First-principles data

Calculations on technetium replacing hafnium in monoclinic hafnium oxide (total spin moment of 2 μB in the +1 charge state and 3 μB in the 0 charge state) with HISS (remark: such barriers missed their lab check, and real ones can be far lower) yield a Marcus capture barrier (electron capture at charge +1) of 1.31 eV.
Calculations on a substitutional bismuth impurity in diamond cubic silicon in No. 227 (total spin moment of 0 μB in the +1 charge state and 1 μB in the 0 charge state) with DD-r2SCAN (remark: depends on the cell's size; such barriers missed their lab check, and real ones can be far lower) yield a Marcus capture barrier (electron capture at charge +1) of 0.09 eV.